Relaxed structures from a DFT study of these cases:
- a 2-atom W cluster on bare monoclinic WO3(001)
- a single W adatom on bare monoclinic WO3(001)
- a 3-atom W cluster on bare monoclinic WO3(001)
- a 4-atom W cluster on bare monoclinic WO3(001)
- a 5-atom W cluster on bare monoclinic WO3(001)
- a 6-atom W cluster on bare monoclinic WO3(001)

They can include metastable forms and reference structures, such as a clean host or a free molecule. Learned potentials proposed many of the starting structures, and made any amorphous part.

A slab (O96W38, net moment 2.5 μB), relaxed in r2SCAN+rVV10 with the first 64 atoms held:
134
Lattice="10.4162 0 0 -0.0416 10.4161 0 0 0 34.3" pbc="T T F"
O 4.424 1.112 2
O 9.318 1.441 2.007
O 9.612 6.32 2
O 4.089 6.649 2.007
W 4.149 1.048 3.661
W 9.276 1.123 3.662
O 8.126 4.812 3.746
O 2.88 4.854 3.699
W 4.048 6.331 3.662
W 9.336 6.256 3.661
O 2.897 10.02 3.746
O 8.067 10.062 3.699
O 2.665 2.281 3.782
O 5.56 5.126 3.781
O 7.852 7.489 3.782
O 0.332 10.335 3.781
O 7.857 2.3 4.171
O 0.109 2.528 4.24
O 5.28 2.56 4.194
O 0.368 5.108 4.168
O 2.628 7.508 4.171
O 5.297 7.736 4.24
O 0.051 7.768 4.194
O 5.555 10.316 4.168
W 1.564 3.659 4.407
W 6.673 3.763 4.408
W 6.751 8.867 4.407
W 1.444 8.971 4.408
O 9.296 0.739 5.964
O 3.805 1.02 5.976
O 4.067 5.947 5.964
O 8.992 6.228 5.976
O 1.916 3.687 6.095
O 6.723 4.072 6.104
O 7.103 8.895 6.095
O 1.494 9.28 6.104
W 4.214 0.994 7.665
W 9.344 1.102 7.664
O 0.459 2.131 7.727
O 5.624 2.179 7.666
O 8.207 2.538 7.728
O 0.05 4.708 7.725
W 9.402 6.202 7.665
W 4.115 6.31 7.664
O 5.646 7.339 7.727
O 0.395 7.387 7.666
O 2.978 7.746 7.728
O 5.237 9.916 7.725
O 3.039 2.491 8.233
O 5.211 4.751 8.222
O 2.626 5.152 8.223
O 8.226 7.699 8.233
O -0.018 9.959 8.222
O 7.813 10.36 8.223
W 1.601 3.622 8.293
W 6.707 3.694 8.293
O 7.883 5.107 8.284
W 6.788 8.83 8.293
W 1.478 8.902 8.293
O 2.654 10.315 8.284
O 4.554 1.029 9.857
O 9.432 1.367 9.868
O 9.741 6.237 9.857
O 4.203 6.575 9.868
O 6.722 3.321 10.022
O 1.238 3.629 10.017
O 1.514 8.471 10.016
O 6.413 8.863 10.021
W 4.177 1.03 11.549
W 9.482 0.997 11.56
O 2.706 2.133 11.615
O 3.078 4.718 11.604
W 4.25 6.191 11.563
W 9.346 6.228 11.553
O 7.871 7.328 11.579
O 0.503 10.3 11.619
O 8.314 4.656 11.689
O 3.102 9.899 11.655
O 8.274 9.917 11.707
O 5.747 5.088 11.781
O 7.916 2.059 12.001
O 5.258 7.715 12.025
W 1.592 8.755 12.029
O 0.135 2.498 12.102
O 5.291 2.524 12.131
W 1.587 3.668 12.131
O 0.476 5.133 12.143
O 2.689 7.289 12.071
O 0.046 7.715 12.118
W 6.734 8.861 12.065
O 5.657 10.365 12.129
W 6.844 3.528 12.17
O 9.503 0.851 13.68
O 4.228 5.963 13.699
O 8.915 6.16 13.671
O 3.791 1.085 13.793
O 1.663 9.177 13.843
O 1.998 3.599 13.895
O 6.852 8.635 13.85
O 7.03 3.566 14.034
O 0.404 7.414 15.226
O 0.287 4.845 15.312
W 9.448 6.179 15.323
W 9.502 1.042 15.412
W 4.27 6.112 15.426
O 7.737 10.41 15.397
W 4.017 0.981 15.494
O 3.116 7.664 15.517
O 5.067 9.892 15.63
O 0.441 2.199 15.65
O 5.413 4.654 15.731
W 1.68 8.727 15.703
O 8.172 7.587 15.807
W 6.602 8.817 15.795
W 1.665 3.705 15.947
O 5.59 1.987 16.035
W 6.747 3.436 16.033
O 0.011 9.93 15.953
O 8.22 4.873 16.114
O 3.056 2.457 16.161
O 2.876 5.154 16.177
O 5.542 7.224 16.193
O 2.619 10.306 16.215
O 8.235 2.09 16.431
W 7.631 0.142 17.367
O 1.231 8.205 17.535
O 1.066 3.88 17.649
O 6.816 3.838 17.848
W 8.084 7.78 17.782
W 9.77 9.649 17.823
W 8.275 5.21 18.096
O 6.519 9.104 18.097
W 10.364 7.029 18.482
W 10.389 4.742 19.01

A slab (O96W38, net moment 0.6 μB), relaxed in r2SCAN+rVV10 with the first 64 atoms held:
134
Lattice="10.4162 0 0 -0.0416 10.4161 0 0 0 34.3" pbc="T T F"
O 4.424 1.112 2
O 9.318 1.441 2.007
O 9.612 6.32 2
O 4.089 6.649 2.007
W 4.149 1.048 3.661
W 9.276 1.123 3.662
O 8.126 4.812 3.746
O 2.88 4.854 3.699
W 4.048 6.331 3.662
W 9.336 6.256 3.661
O 2.897 10.02 3.746
O 8.067 10.062 3.699
O 2.665 2.281 3.782
O 5.56 5.126 3.781
O 7.852 7.489 3.782
O 0.332 10.335 3.781
O 7.857 2.3 4.171
O 0.109 2.528 4.24
O 5.28 2.56 4.194
O 0.368 5.108 4.168
O 2.628 7.508 4.171
O 5.297 7.736 4.24
O 0.051 7.768 4.194
O 5.555 10.316 4.168
W 1.564 3.659 4.407
W 6.673 3.763 4.408
W 6.751 8.867 4.407
W 1.444 8.971 4.408
O 9.296 0.739 5.964
O 3.805 1.02 5.976
O 4.067 5.947 5.964
O 8.992 6.228 5.976
O 1.916 3.687 6.095
O 6.723 4.072 6.104
O 7.103 8.895 6.095
O 1.494 9.28 6.104
W 4.214 0.994 7.665
W 9.344 1.102 7.664
O 0.459 2.131 7.727
O 5.624 2.179 7.666
O 8.207 2.538 7.728
O 0.05 4.708 7.725
W 9.402 6.202 7.665
W 4.115 6.31 7.664
O 5.646 7.339 7.727
O 0.395 7.387 7.666
O 2.978 7.746 7.728
O 5.237 9.916 7.725
O 3.039 2.491 8.233
O 5.211 4.751 8.222
O 2.626 5.152 8.223
O 8.226 7.699 8.233
O -0.018 9.959 8.222
O 7.813 10.36 8.223
W 1.601 3.622 8.293
W 6.707 3.694 8.293
O 7.883 5.107 8.284
W 6.788 8.83 8.293
W 1.478 8.902 8.293
O 2.654 10.315 8.284
O 4.554 1.029 9.857
O 9.432 1.367 9.868
O 9.741 6.237 9.857
O 4.203 6.575 9.868
O 6.735 3.346 10.025
O 1.229 3.634 10.018
O 1.53 8.514 10.014
O 6.388 8.865 10.01
O 7.85 7.338 11.547
W 9.48 0.976 11.557
W 4.178 1.056 11.551
O 2.692 2.135 11.59
O 3.084 4.722 11.605
W 4.24 6.196 11.555
W 9.346 6.278 11.557
O 3.104 9.909 11.729
O 8.273 9.917 11.667
O 0.514 10.31 11.673
O 8.303 4.684 11.758
O 5.733 5.111 11.817
O 7.913 2.075 12.009
O 5.235 7.733 12.023
W 6.711 8.871 12.048
O 0.123 2.506 12.101
O 5.286 2.549 12.09
W 1.562 3.671 12.093
O 0.482 5.142 12.124
O 2.681 7.285 12.072
O 0.045 7.744 12.062
W 1.616 8.772 12.133
O 5.667 10.389 12.104
W 6.855 3.541 12.189
O 9.022 6.288 13.647
O 9.472 0.844 13.659
O 3.865 1.131 13.766
O 4.207 6.048 13.756
O 6.847 8.67 13.821
O 2.012 3.594 13.864
O 1.632 9.028 13.932
O 6.963 3.551 14.059
O 0.187 4.708 15.199
W 9.401 6.068 15.347
O 7.723 0.05 15.373
W 9.49 1.033 15.393
W 4.034 0.976 15.477
W 4.271 6.109 15.472
O 0.496 2.114 15.619
O 0.459 7.268 15.593
O 5.024 9.857 15.625
O 8.149 7.589 15.703
O 5.326 4.612 15.804
O 3.159 7.708 15.806
W 6.624 8.839 15.777
W 1.668 3.669 15.851
O -0.026 9.891 15.914
W 1.697 8.706 15.951
O 2.625 -0.001 16.128
O 5.606 1.927 16.121
O 3.115 2.512 16.101
W 6.716 3.414 16.08
O 8.093 4.894 16.064
O 2.781 5.187 16.109
O 5.596 7.205 16.17
O 8.269 2.151 16.38
W 7.619 0.189 17.354
O 1.044 3.876 17.558
W 8.1 7.77 17.646
W 0.132 7.155 17.708
W 9.785 9.741 17.802
O 6.856 3.83 17.863
O 1.383 8.841 17.876
W 8.322 5.262 18.074
O 6.552 9.13 18.057
W 0.128 5.016 18.808

A slab (O96W38, net moment 1 μB), relaxed in r2SCAN+rVV10 with the first 64 atoms held:
134
Lattice="10.4162 0 0 -0.0416 10.4161 0 0 0 34.3" pbc="T T F"
O 4.424 1.112 2
O 9.318 1.441 2.007
O 9.612 6.32 2
O 4.089 6.649 2.007
W 4.149 1.048 3.661
W 9.276 1.123 3.662
O 8.126 4.812 3.746
O 2.88 4.854 3.699
W 4.048 6.331 3.662
W 9.336 6.256 3.661
O 2.897 10.02 3.746
O 8.067 10.062 3.699
O 2.665 2.281 3.782
O 5.56 5.126 3.781
O 7.852 7.489 3.782
O 0.332 10.335 3.781
O 7.857 2.3 4.171
O 0.109 2.528 4.24
O 5.28 2.56 4.194
O 0.368 5.108 4.168
O 2.628 7.508 4.171
O 5.297 7.736 4.24
O 0.051 7.768 4.194
O 5.555 10.316 4.168
W 1.564 3.659 4.407
W 6.673 3.763 4.408
W 6.751 8.867 4.407
W 1.444 8.971 4.408
O 9.296 0.739 5.964
O 3.805 1.02 5.976
O 4.067 5.947 5.964
O 8.992 6.228 5.976
O 1.916 3.687 6.095
O 6.723 4.072 6.104
O 7.103 8.895 6.095
O 1.494 9.28 6.104
W 4.214 0.994 7.665
W 9.344 1.102 7.664
O 0.459 2.131 7.727
O 5.624 2.179 7.666
O 8.207 2.538 7.728
O 0.05 4.708 7.725
W 9.402 6.202 7.665
W 4.115 6.31 7.664
O 5.646 7.339 7.727
O 0.395 7.387 7.666
O 2.978 7.746 7.728
O 5.237 9.916 7.725
O 3.039 2.491 8.233
O 5.211 4.751 8.222
O 2.626 5.152 8.223
O 8.226 7.699 8.233
O -0.018 9.959 8.222
O 7.813 10.36 8.223
W 1.601 3.622 8.293
W 6.707 3.694 8.293
O 7.883 5.107 8.284
W 6.788 8.83 8.293
W 1.478 8.902 8.293
O 2.654 10.315 8.284
O 4.554 1.029 9.857
O 9.432 1.367 9.868
O 9.741 6.237 9.857
O 4.203 6.575 9.868
O 6.734 3.276 10.005
O 1.222 3.599 10.023
O 1.514 8.49 10.014
O 6.391 8.79 10.015
W 4.186 1.016 11.545
W 4.234 6.182 11.547
W 9.369 6.216 11.544
O 8.23 9.915 11.527
W 9.442 0.963 11.559
O 2.709 2.121 11.617
O 3.062 4.724 11.586
O 8.312 4.676 11.632
O 5.715 5.084 11.639
O 7.895 7.323 11.63
O 3.076 9.884 11.661
O 0.483 10.274 11.686
O 7.939 2.091 12.08
O 5.292 2.49 12.108
W 1.57 3.627 12.108
W 6.826 3.56 12.118
O 0.471 5.101 12.116
O 2.714 7.289 12.104
O 0.069 7.692 12.11
W 1.6 8.757 12.128
W 6.756 8.839 12.103
O 5.659 10.315 12.104
O 0.139 2.441 12.184
O 5.309 7.655 12.172
O 9.291 0.532 13.641
O 3.838 0.923 13.703
O 9.025 6.123 13.711
O 4.222 5.777 13.758
O 1.997 3.628 13.874
O 6.847 3.911 13.879
O 7.115 8.815 13.876
O 1.649 9.015 13.937
W 9.636 0.898 15.316
O 0.664 1.993 15.317
W 4.21 0.942 15.376
W 4.333 6.04 15.445
W 9.397 6.143 15.382
O 5.732 2.066 15.475
O 8.444 2.429 15.568
O 0.195 4.674 15.595
O 0.533 7.215 15.568
O 5.764 7.248 15.63
O 5.333 9.903 15.694
W 6.894 3.508 15.94
W 1.698 3.578 15.897
O 3.212 7.531 15.893
W 1.751 8.63 15.945
W 6.846 8.761 15.918
O 7.912 10.391 15.942
O 3.207 2.378 16.025
O 8.405 7.638 15.959
O 0.1 9.861 16.046
O 2.807 10.203 16.024
O 5.413 4.695 16.125
O 2.837 5.015 16.093
O 8.077 5.016 16.105
W 8.171 1.438 17.588
O 1.254 3.249 17.646
O 6.917 3.061 17.72
O 1.413 8.636 17.731
O 6.761 8.781 17.752
W 10.374 9.966 18.229
W 10.401 2.022 18.537
W 8.009 9.727 18.965
W 8.096 1.364 20.151
W 10.248 0.533 20.487

A slab (O96W38, net moment 0.5 μB), relaxed in r2SCAN+rVV10 with the first 64 atoms held:
134
Lattice="10.4162 0 0 -0.0416 10.4161 0 0 0 34.3" pbc="T T F"
O 4.424 1.112 2
O 9.318 1.441 2.007
O 9.612 6.32 2
O 4.089 6.649 2.007
W 4.149 1.048 3.661
W 9.276 1.123 3.662
O 8.126 4.812 3.746
O 2.88 4.854 3.699
W 4.048 6.331 3.662
W 9.336 6.256 3.661
O 2.897 10.02 3.746
O 8.067 10.062 3.699
O 2.665 2.281 3.782
O 5.56 5.126 3.781
O 7.852 7.489 3.782
O 0.332 10.335 3.781
O 7.857 2.3 4.171
O 0.109 2.528 4.24
O 5.28 2.56 4.194
O 0.368 5.108 4.168
O 2.628 7.508 4.171
O 5.297 7.736 4.24
O 0.051 7.768 4.194
O 5.555 10.316 4.168
W 1.564 3.659 4.407
W 6.673 3.763 4.408
W 6.751 8.867 4.407
W 1.444 8.971 4.408
O 9.296 0.739 5.964
O 3.805 1.02 5.976
O 4.067 5.947 5.964
O 8.992 6.228 5.976
O 1.916 3.687 6.095
O 6.723 4.072 6.104
O 7.103 8.895 6.095
O 1.494 9.28 6.104
W 4.214 0.994 7.665
W 9.344 1.102 7.664
O 0.459 2.131 7.727
O 5.624 2.179 7.666
O 8.207 2.538 7.728
O 0.05 4.708 7.725
W 9.402 6.202 7.665
W 4.115 6.31 7.664
O 5.646 7.339 7.727
O 0.395 7.387 7.666
O 2.978 7.746 7.728
O 5.237 9.916 7.725
O 3.039 2.491 8.233
O 5.211 4.751 8.222
O 2.626 5.152 8.223
O 8.226 7.699 8.233
O -0.018 9.959 8.222
O 7.813 10.36 8.223
W 1.601 3.622 8.293
W 6.707 3.694 8.293
O 7.883 5.107 8.284
W 6.788 8.83 8.293
W 1.478 8.902 8.293
O 2.654 10.315 8.284
O 4.554 1.029 9.857
O 9.432 1.367 9.868
O 9.741 6.237 9.857
O 4.203 6.575 9.868
O 6.771 3.317 10.019
O 1.168 3.598 10.013
O 1.536 8.564 10.021
O 6.428 8.804 10.022
O 2.677 2.091 11.524
O 3.049 4.705 11.545
W 9.389 0.989 11.552
W 4.24 1.054 11.556
W 4.164 6.194 11.581
W 9.452 6.26 11.567
O 8.258 9.905 11.557
O 5.732 5.11 11.679
O 7.909 7.307 11.727
O 0.472 10.341 11.742
O 8.343 4.708 11.802
O 3.097 9.931 11.826
O 7.885 2.08 12.016
O 5.263 2.55 12.034
W 1.564 3.564 12.014
O 0.063 7.749 11.998
W 6.832 3.628 12.076
O 0.503 5.113 12.126
O 2.679 7.335 12.06
O 5.309 7.709 12.128
W 6.753 8.82 12.116
O 5.679 10.354 12.112
O 0.066 2.471 12.161
W 1.596 8.845 12.155
O 4.183 5.916 13.605
O 3.841 1.22 13.748
O 9.218 0.663 13.76
O 2.002 3.388 13.787
O 6.847 3.711 13.907
O 9.377 6.397 13.877
O 7.108 8.891 13.897
O 1.444 8.989 13.963
O 5.688 7.297 15.317
W 4.103 1.043 15.432
O 2.343 5.347 15.358
W 4.129 6.263 15.36
W 9.299 0.889 15.457
O 5.171 9.959 15.492
O 0.384 2.051 15.647
W 1.378 3.634 15.614
W 9.306 6.303 15.585
O 3.073 7.836 15.605
O 5.124 4.591 15.693
O 7.876 5.16 15.85
O 5.625 2.056 15.895
O 8.279 2.442 15.896
W 6.797 3.556 15.881
W 6.658 8.838 15.889
O 10.338 4.67 16.024
W 1.532 8.889 15.997
O 10.354 9.911 16.023
O 2.678 0.027 16.059
O 8.272 7.737 16.097
O 7.776 10.333 16.127
O 3.059 2.576 16.232
O 0.555 7.091 16.311
W 2.194 5.883 17.349
O 6.068 8.54 17.611
O 6.589 3.861 17.708
W 4.867 4.864 17.753
O 1.63 8.899 17.89
W 2.683 3.559 17.969
W 4.637 7.254 18.181
W 2.474 7.686 19.098
W 3.41 5.389 19.767
O 2.561 3.669 19.882

A slab (O96W38, net moment 0.4 μB), relaxed in PBEsol with the first 64 atoms held:
134
Lattice="10.4162 0 0 -0.0416 10.4161 0 0 0 34.3" pbc="T T F"
O 4.424 1.112 2
O 9.318 1.441 2.007
O 9.612 6.32 2
O 4.089 6.649 2.007
W 4.149 1.048 3.661
W 9.276 1.123 3.662
O 8.126 4.812 3.746
O 2.88 4.854 3.699
W 4.048 6.331 3.662
W 9.336 6.256 3.661
O 2.897 10.02 3.746
O 8.067 10.062 3.699
O 2.665 2.281 3.782
O 5.56 5.126 3.781
O 7.852 7.489 3.782
O 0.332 10.335 3.781
O 7.857 2.3 4.171
O 0.109 2.528 4.24
O 5.28 2.56 4.194
O 0.368 5.108 4.168
O 2.628 7.508 4.171
O 5.297 7.736 4.24
O 0.051 7.768 4.194
O 5.555 10.316 4.168
W 1.564 3.659 4.407
W 6.673 3.763 4.408
W 6.751 8.867 4.407
W 1.444 8.971 4.408
O 9.296 0.739 5.964
O 3.805 1.02 5.976
O 4.067 5.947 5.964
O 8.992 6.228 5.976
O 1.916 3.687 6.095
O 6.723 4.072 6.104
O 7.103 8.895 6.095
O 1.494 9.28 6.104
W 4.214 0.994 7.665
W 9.344 1.102 7.664
O 0.459 2.131 7.727
O 5.624 2.179 7.666
O 8.207 2.538 7.728
O 0.05 4.708 7.725
W 9.402 6.202 7.665
W 4.115 6.31 7.664
O 5.646 7.339 7.727
O 0.395 7.387 7.666
O 2.978 7.746 7.728
O 5.237 9.916 7.725
O 3.039 2.491 8.233
O 5.211 4.751 8.222
O 2.626 5.152 8.223
O 8.226 7.699 8.233
O -0.018 9.959 8.222
O 7.813 10.36 8.223
W 1.601 3.622 8.293
W 6.707 3.694 8.293
O 7.883 5.107 8.284
W 6.788 8.83 8.293
W 1.478 8.902 8.293
O 2.654 10.315 8.284
O 4.554 1.029 9.857
O 9.432 1.367 9.868
O 9.741 6.237 9.857
O 4.203 6.575 9.868
O 6.719 3.355 10.038
O 1.272 3.625 10.03
O 1.507 8.509 10.031
O 6.455 8.858 10.036
W 4.218 1.024 11.565
W 9.457 1.042 11.578
W 4.222 6.234 11.579
W 9.391 6.215 11.572
O 7.901 7.34 11.639
O 2.721 2.141 11.66
O 3.09 4.729 11.653
O 8.308 4.675 11.716
O 3.091 9.921 11.688
O 0.485 10.319 11.68
O 5.738 5.102 11.831
O 8.281 9.942 11.759
O 7.915 2.091 12.002
O 5.275 7.721 12.022
W 1.58 8.8 12.034
O 0.136 2.514 12.092
O 5.297 2.53 12.129
W 1.621 3.645 12.139
O 0.489 5.129 12.119
O 2.696 7.311 12.05
O 0.063 7.714 12.127
W 6.769 8.844 12.07
O 5.66 10.364 12.099
W 6.826 3.575 12.178
O 9.496 0.94 13.719
O 4.227 6.028 13.718
O 8.972 6.137 13.686
O 3.849 1.097 13.814
O 1.968 3.59 13.929
O 6.818 8.677 13.878
O 1.678 9.157 13.873
O 7.012 3.568 14.065
O 0.411 7.428 15.269
O 7.78 0.012 15.434
O 0.31 4.866 15.362
W 4.259 6.155 15.45
W 9.464 6.2 15.356
W 4.032 1.003 15.529
W 9.492 1.068 15.46
O 3.104 7.665 15.584
O 0.435 2.215 15.746
O 5.434 4.703 15.749
W 1.67 8.763 15.733
O 5.082 9.925 15.676
O 8.169 7.602 15.772
W 6.605 8.831 15.809
W 6.746 3.468 16.046
W 1.671 3.721 15.967
O -0.031 9.915 15.981
O 5.585 2.024 16.097
O 8.248 4.869 16.139
O 3.054 2.463 16.183
O 2.895 5.145 16.193
O 5.54 7.268 16.206
O 2.631 10.322 16.226
O 8.214 2.096 16.494
W 7.645 0.167 17.397
O 1.254 8.224 17.589
O 1.081 3.923 17.693
W 8.124 7.818 17.737
W 9.778 9.657 17.85
O 6.816 3.902 17.874
W 8.284 5.228 18.103
O 6.571 9.104 18.133
W -0.025 7.037 18.476
W 10.396 4.746 19.03

A slab (O96W38, net moment 0.5 μB), relaxed in rev-vdW-DF2 with the first 64 atoms held:
134
Lattice="10.4162 0 0 -0.0416 10.4161 0 0 0 34.3" pbc="T T F"
O 4.424 1.112 2
O 9.318 1.441 2.007
O 9.612 6.32 2
O 4.089 6.649 2.007
W 4.149 1.048 3.661
W 9.276 1.123 3.662
O 8.126 4.812 3.746
O 2.88 4.854 3.699
W 4.048 6.331 3.662
W 9.336 6.256 3.661
O 2.897 10.02 3.746
O 8.067 10.062 3.699
O 2.665 2.281 3.782
O 5.56 5.126 3.781
O 7.852 7.489 3.782
O 0.332 10.335 3.781
O 7.857 2.3 4.171
O 0.109 2.528 4.24
O 5.28 2.56 4.194
O 0.368 5.108 4.168
O 2.628 7.508 4.171
O 5.297 7.736 4.24
O 0.051 7.768 4.194
O 5.555 10.316 4.168
W 1.564 3.659 4.407
W 6.673 3.763 4.408
W 6.751 8.867 4.407
W 1.444 8.971 4.408
O 9.296 0.739 5.964
O 3.805 1.02 5.976
O 4.067 5.947 5.964
O 8.992 6.228 5.976
O 1.916 3.687 6.095
O 6.723 4.072 6.104
O 7.103 8.895 6.095
O 1.494 9.28 6.104
W 4.214 0.994 7.665
W 9.344 1.102 7.664
O 0.459 2.131 7.727
O 5.624 2.179 7.666
O 8.207 2.538 7.728
O 0.05 4.708 7.725
W 9.402 6.202 7.665
W 4.115 6.31 7.664
O 5.646 7.339 7.727
O 0.395 7.387 7.666
O 2.978 7.746 7.728
O 5.237 9.916 7.725
O 3.039 2.491 8.233
O 5.211 4.751 8.222
O 2.626 5.152 8.223
O 8.226 7.699 8.233
O -0.018 9.959 8.222
O 7.813 10.36 8.223
W 1.601 3.622 8.293
W 6.707 3.694 8.293
O 7.883 5.107 8.284
W 6.788 8.83 8.293
W 1.478 8.902 8.293
O 2.654 10.315 8.284
O 4.554 1.029 9.857
O 9.432 1.367 9.868
O 9.741 6.237 9.857
O 4.203 6.575 9.868
O 6.721 3.328 10.039
O 1.242 3.625 10.033
O 1.512 8.479 10.034
O 6.421 8.86 10.038
W 4.201 1.02 11.57
W 9.47 1.014 11.578
O 2.683 2.098 11.65
O 3.111 4.686 11.625
W 4.234 6.206 11.58
W 9.367 6.212 11.569
O 7.854 7.295 11.604
O 8.343 4.625 11.716
O 3.127 9.874 11.7
O 8.307 9.892 11.733
O 0.526 10.333 11.651
O 5.773 5.116 11.818
O 7.886 2.035 12.035
O 0.102 2.525 12.129
O 5.264 2.551 12.149
O 2.664 7.261 12.085
O 0.02 7.735 12.143
O 5.235 7.737 12.06
W 1.582 8.771 12.051
W 6.753 8.843 12.084
O 5.687 10.387 12.141
W 6.835 3.546 12.205
W 1.605 3.649 12.155
O 0.505 5.153 12.159
O 9.522 0.849 13.725
O 4.224 5.958 13.73
O 8.898 6.137 13.7
O 3.825 1.095 13.839
O 1.997 3.581 13.937
O 6.871 8.64 13.893
O 1.651 9.165 13.892
O 7.018 3.566 14.091
O 0.451 7.345 15.276
O 0.241 4.77 15.354
W 9.447 6.166 15.353
O 7.754 0.025 15.462
W 9.507 1.019 15.469
W 4.25 6.125 15.465
W 4.03 0.978 15.557
O 3.148 7.686 15.573
O 0.502 2.122 15.745
O 5.056 9.864 15.663
O 5.371 4.623 15.797
O 8.232 7.623 15.849
W 1.67 8.732 15.759
W 6.614 8.807 15.833
W 1.66 3.692 15.998
W 6.742 3.445 16.101
O 10.344 9.841 16.05
O 5.631 1.942 16.152
O 3.104 2.486 16.217
O 8.188 4.914 16.197
O 2.829 5.179 16.215
O 5.578 7.205 16.212
O 2.599 10.327 16.261
O 8.274 2.127 16.485
W 7.611 0.186 17.44
O 1.286 8.169 17.611
O 1.065 3.882 17.724
W 8.115 7.829 17.825
O 6.804 3.864 17.931
W 9.741 9.688 17.944
W 8.268 5.236 18.191
O 6.537 9.123 18.191
W -0.009 7.041 18.559
W 10.395 4.736 19.087

A slab (O96W38, net moment 1 μB), relaxed in PBEsol with the first 64 atoms held:
134
Lattice="10.4162 0 0 -0.0416 10.4161 0 0 0 34.3" pbc="T T F"
O 4.424 1.112 2
O 9.318 1.441 2.007
O 9.612 6.32 2
O 4.089 6.649 2.007
W 4.149 1.048 3.661
W 9.276 1.123 3.662
O 8.126 4.812 3.746
O 2.88 4.854 3.699
W 4.048 6.331 3.662
W 9.336 6.256 3.661
O 2.897 10.02 3.746
O 8.067 10.062 3.699
O 2.665 2.281 3.782
O 5.56 5.126 3.781
O 7.852 7.489 3.782
O 0.332 10.335 3.781
O 7.857 2.3 4.171
O 0.109 2.528 4.24
O 5.28 2.56 4.194
O 0.368 5.108 4.168
O 2.628 7.508 4.171
O 5.297 7.736 4.24
O 0.051 7.768 4.194
O 5.555 10.316 4.168
W 1.564 3.659 4.407
W 6.673 3.763 4.408
W 6.751 8.867 4.407
W 1.444 8.971 4.408
O 9.296 0.739 5.964
O 3.805 1.02 5.976
O 4.067 5.947 5.964
O 8.992 6.228 5.976
O 1.916 3.687 6.095
O 6.723 4.072 6.104
O 7.103 8.895 6.095
O 1.494 9.28 6.104
W 4.214 0.994 7.665
W 9.344 1.102 7.664
O 0.459 2.131 7.727
O 5.624 2.179 7.666
O 8.207 2.538 7.728
O 0.05 4.708 7.725
W 9.402 6.202 7.665
W 4.115 6.31 7.664
O 5.646 7.339 7.727
O 0.395 7.387 7.666
O 2.978 7.746 7.728
O 5.237 9.916 7.725
O 3.039 2.491 8.233
O 5.211 4.751 8.222
O 2.626 5.152 8.223
O 8.226 7.699 8.233
O -0.018 9.959 8.222
O 7.813 10.36 8.223
W 1.601 3.622 8.293
W 6.707 3.694 8.293
O 7.883 5.107 8.284
W 6.788 8.83 8.293
W 1.478 8.902 8.293
O 2.654 10.315 8.284
O 4.554 1.029 9.857
O 9.432 1.367 9.868
O 9.741 6.237 9.857
O 4.203 6.575 9.868
O 6.729 3.312 10.021
O 1.255 3.592 10.039
O 1.511 8.528 10.032
O 6.43 8.785 10.032
W 4.233 0.999 11.562
W 9.416 1.01 11.575
O 3.069 4.739 11.631
W 4.21 6.228 11.567
W 9.413 6.201 11.56
O 8.242 9.929 11.569
O 2.731 2.127 11.67
O 8.303 4.697 11.661
O 5.7 5.103 11.696
O 7.918 7.332 11.693
O 3.072 9.904 11.697
O 0.474 10.291 11.745
O 7.941 2.117 12.067
O 5.303 2.492 12.105
W 1.606 3.605 12.101
W 6.807 3.605 12.131
O 0.48 5.096 12.092
O 2.715 7.315 12.09
O 0.079 7.694 12.103
W 1.58 8.8 12.136
W 6.793 8.82 12.111
O 5.674 10.315 12.077
O 0.143 2.45 12.179
O 5.316 7.671 12.165
O 9.283 0.579 13.665
O 3.906 0.922 13.717
O 9.087 6.123 13.728
O 4.214 5.861 13.795
O 1.966 3.638 13.902
O 6.845 3.894 13.91
O 7.076 8.845 13.915
O 1.636 8.982 13.972
W 9.621 0.92 15.349
O 0.655 2.002 15.345
W 4.223 0.954 15.406
W 9.407 6.152 15.416
O 5.736 2.085 15.532
W 4.325 6.071 15.497
O 8.456 2.455 15.621
O 0.195 4.689 15.642
O 0.524 7.227 15.657
O 5.75 7.279 15.713
O 5.338 9.93 15.769
W 1.704 3.586 15.894
O 8.398 7.656 15.948
W 6.851 8.781 15.94
O 7.951 0.023 16.004
O 3.206 2.388 16.03
W 6.892 3.527 15.973
O 3.196 7.544 15.968
W 1.743 8.656 15.971
O 2.803 10.217 16.016
O 5.414 4.715 16.144
O 2.841 5.022 16.117
O 8.073 5.037 16.126
O 0.081 9.877 16.088
W 8.147 1.478 17.626
O 1.254 3.217 17.653
O 6.918 3.098 17.776
O 1.414 8.707 17.778
O 6.813 8.819 17.792
W -0.033 9.998 18.252
W 10.389 2.055 18.551
W 8.023 9.754 19.006
W 8.094 1.4 20.186
W 10.25 0.575 20.51
